crystal; system; functional; remark; result
amorphous In-Ga-Zn oxide (In:Ga:Zn = 1:4:1); "Ga atom (neighbours O at 1.83, 1.88, 1.89 and 1.90 Å; nearest metal Zn at 2.94 Å; 2.71 Å from the defect) at interstitial H (charge 0; as H on metal; nearest metals Zn at 1.7 Å, Ga at 2.1 Å, Ga at 2.6 Å, Ga at 2.7 Å and Ga at 3.1 Å)"; HSE06 on r2SCAN geometries; "a learned potential made the glass; this method's Ga and In couplings were 30 to 70% too small in two measured radicals; the isotropic part lacks core polarization; this form is never the stable one in HSE06"; "isotropic hyperfine parameter for ⁶⁹Ga -24.0 MHz; principal ⁶⁹Ga hyperfine coupling constant of smallest magnitude -23.4 MHz; intermediate-magnitude principal value of the ⁶⁹Ga hyperfine tensor -23.8 MHz; ⁶⁹Ga hyperfine coupling A_zz (largest-magnitude principal value) -24.7 MHz"
clean (100) surface of TiN; "reaction [C2F3O2]* + MoO2Cl2 → Cl* + [C2F3O2]MoO2Cl* at a full inhibitor layer of CF3COOH (bound by CF3COOH → C2O2F3* + ½ H2; 5.6 per nm²), less one molecule per cell,, 1.78 nm² surface unit cell, gas-phase pressure of 10 Pa"; transition-state theory on rev-vdW-DF2//r2SCAN+rVV10; "not checked against measurements; an unconfirmed saddle; the product can fall back, so it assumes a further step that takes 1 s; with estimated vibrations"; "log10 of the site-normalised net rate (s⁻¹) at 250 °C, parallel reactions not considered -24.4; log10 of the site-normalised net rate (s⁻¹) at 400 °C, parallel reactions not considered -22.4; log10 of the site-normalised net rate (s⁻¹) at 550 °C, parallel reactions not considered -21.0"
CH3CHCH2* → CH3CHCH* + H* on the N-terminated ε-TaN(10-11) surface; -; RPBE//rev-vdW-DF2; not checked against measurements; surface reaction energy ΔE, each adsorbate in its own cell -0.37 eV
reaction Ru(acac)2(CO)2(g) + 1/9 (CH3)3CNH2(g) → Ru(s) + Hacac(g) + 16/9 CH3CCH(g) + 2 CO2(g) + 1/9 HCN(g); Hacac: acetylacetone (enol), acac: acetylacetonate; optB88-vdW//rev-vdW-DF2; this method missed its lab check, putting depositions too far uphill; "ΔE_rxn (electronic) 3.72 eV; ΔG at 200 °C with each gas at 1 bar 0.60 eV; ΔG at 300 °C with each gas at 1 bar 0.01 eV; ΔG at 400 °C with each gas at 1 bar -0.57 eV"